Simulation summary

a (010)-oriented monoclinic Hf3BSe3 surface in P21/m (8.9-Å-thick slab) was studied in BEEF-vdW, where its work function φ equals 5.0 eV. a (110)-oriented tetragonal SrZrPt2 surface in P4/mmm (4.8-Å-thick slab) was studied in rMS-RPBEl, where its work function φ equals 2.7 eV.